We ran rev-vdW-DF2//r2SCAN+rVV10 on the reaction Hf(MeCp)2Me(OMe) → Hf(MeCp)2(OMe)* + Me* (Hf(MeCp)2Me(OMe) = methoxo(methyl)bis(methylcyclopentadienyl)hafnium) at a full inhibitor layer of pyridine (bound by pyridine → C5H4N* + ½ H2; 4.7 per nm²), less one molecule per cell, on clean W(110) (1.48 nm² cell) (remark: not checked against measurements) and found that its transition-state energy (relative to the separated reactants) is 1.20 eV, its activation barrier (from the adsorbed state) is 2.07 eV and its shift of the transition-state energy by the inhibitor (inhibited less uninhibited surface, each at its best site) is 3.74 eV.
When NH2 adsorbed on β-Si3N4(0001) with 6.0 NH2 and 6.0 NH per nm² (coverage 0.67 per nm², intact) is calculated with HSE06-D3//r2SCAN+rVV10 (remark: not checked against measurements), the adsorption energy (negative if bound) is -0.26 eV.
We ran scalar-relativistic PBE0 on an isolated neutral Ga–Kr atom pair (lowest electronic state found, head-on collision, by centre-of-mass energy) (remark: not checked against measurements) and found that its distance of closest approach (at 1 eV) is 2.353 Å, its distance of closest approach (at 3 eV) is 2.028 Å, its distance of closest approach (at 10 eV) is 1.676 Å, its distance of closest approach (at 30 eV) is 1.374 Å, its distance of closest approach (at 100 eV) is 1.062 Å and its distance of closest approach (at 300 eV) is 0.818 Å.
We ran HSE06//r2SCAN+rVV10 on the removal of one surface atom as H2O(g) on surface formed by adsorbing H atoms on bare bixbyite In$_{2}$O$_{3}$(111) at an areal density of 20.3 nm⁻² (1.78 nm² cell) (remark: not checked against measurements; a rebuilt layer, which a real surface needn't reach; an upper bound; electrons probably enter the slab's conduction band, so it's sensitive to the cell and method) and found that its removal energy (at the easiest site found, with any ligands taken from the surface) is 0.53 eV.
When an O vacancy near the interface of amorphous HfO2 on amorphous In3GaZn2O8 (2.9 Å into the amorphous In3GaZn2O8 from interface 1) is calculated with r²SCAN (remark: one site in one model; one charge is only metastable; the glass itself may hold the carrier; includes a wider rearrangement of the stack; a lower structure may be missing; the same calculation in HSE06 missed its lab check), the transition level above valence band of amorphous In3GaZn2O8 (+2/0) is 1.75 eV.
We ran LAK + Boltzmann transport on the Si-terminated (111) surface of fluorite CoSi$_{2}$ after random deposition of 8.2 H atoms/nm² and annealing (mean of 2 samples, cut with its top layer 0.77 Å above the next (Co) layer, 147 Å² surface cell) (remark: the same calculation in r2SCAN missed its lab check on pure metals) and found that its diffuseness 1 - p of electron scattering (share of drift momentum lost, 0 if specular) is 0.557 and its added resistivity times thickness per surface of a thick film is 10.62 μΩ cm nm.
We ran r2SCAN molecular dynamics on the recoil ejection of Ge from the surface of bare Si0.5Ge0.5(100), with buckled dimers (p(2×2)) (kick along the outward normal to the Ge atom, which has 2 Ge-Ge and 1 Ge-Si bonds to the surface and is outermost, 1.22 nm² cell at 0 K) (remark: not checked against measurements) and found that its outward kinetic energy left to the Ge once it has escaped (estimated after a recoil of 7.518 eV) is 0.22 eV and its outward kinetic energy left to the Ge once it has escaped (estimated after a recoil of 7.964 eV) is 0.86 eV.
When the $\mathrm{Pb_{Ti}}$ defect in anatase TiO$_{2}$ in I4$_{1}$/amd is calculated with HSE06 (remark: this charge state isn't settled), the distance from the Pb atom to its nearest neighbour, O (charge -2) is 2.23 Å and the displacement of the Pb atom from the lattice site (charge -2) is 0.01 Å.
We ran r2SCAN with HSE06 band edges on the $\mathrm{C_{O}}$ defect in cubic Y$_{2}$O$_{3}$ (remark: a charge may not be stable; the host's gap may be too narrow) and found that its transition level above valence band (+3/+2) is 2.42 eV and its transition level below conduction band (+3/+2) is 3.23 eV.
We ran r²SCAN on a Zn atom (bonded to 4 O; 3.23 Å from the defect) at an O vacancy holding one H (charge -1; as H on metal; the missing O was bonded to 2 Ga and 1 Zn; nearest metals Ga at 1.4 Å, Zn at 1.5 Å, Ga at 2.1 Å, Zn at 3.1 Å and Ga at 3.3 Å) in amorphous Ga-Zn mixed oxide with a molar Ga-to-Zn ratio of 2:1 (remark: not checked against measurements; a learned potential made the glass; metals trap two of the electrons, and in HSE06 such forms are almost never as stable as charge +1; without the cell's charged background, about 0.2 eV higher per unit of positive charge; with the core hole its sign may differ) and found that its initial-state Zn 1s binding-energy shift (relative to its element's mean in the defect-free film) is -0.07 eV and its initial-state Zn 1s binding-energy shift (relative to the same atom without the defect) is 0.00 eV.
When the initial uptake of HfCl4 after the inhibitor (dimethylamino)trimethylsilane (100 Pa; a full layer wherever it stays) on Si0.5Ge0.5(100)-(2×1), with one H on each dimer atom versus amorphous SiO2 with 4.1 OH per nm² (precursor at 10 Pa) is calculated with transition-state theory on ωB97M-V//r2SCAN+rVV10 (no better than guessing on published processes) (remark: r2SCAN+rVV10 missed its lab check on sticking probabilities; first steps on ideal surfaces, not a film's selectivity; one patch of a glass that a learned potential made; the limits are for a further step that takes 1 s or no time; the slab has a lower form; this approach missed its lab check on selectivity; uptake on SiO2 may be too high), the lower limit of log10 of the uptake rate on H-terminated SiGe over that on SiO2 (150 °C) is -4.8, the lower limit of log10 of the uptake rate on H-terminated SiGe over that on SiO2 (250 °C) is -3.6, the upper limit of log10 of the uptake rate on H-terminated SiGe over that on SiO2 (150 °C) is -1.3 and the upper limit of log10 of the uptake rate on H-terminated SiGe over that on SiO2 (250 °C) is -0.9.
We ran ωB97M(2)//PBE0-D3(BJ) on the gas-phase reaction SnH3(OEt) → SnH2(OEt) + H and found that its bond dissociation enthalpy at 298 K is 312.1 kJ/mol.